Calculated properties

Ti₂CdC MAX phase was studied in r2SCAN, where its elastic shear modulus equals 70 GPa and its Young's modulus E equals 178 GPa.

Within r2SCAN, ZrTi2N in Cmmm is found to have a crystal density of 5.51 g/cc, a formation energy with respect to competing phases of -13 meV/atom, a cohesive energy per atom of 6.07 eV per atom and a density of states at the Fermi energy of 0.37 per eV per atom.